Calculations on a neutral vacant Na site (site 2 of 2) in sodium indium chloride (Na3InCl6) [P-31c] (relative to the pure elements, supercell of 40 atoms) with PBEsol yield a defect formation energy of 4.97 eV.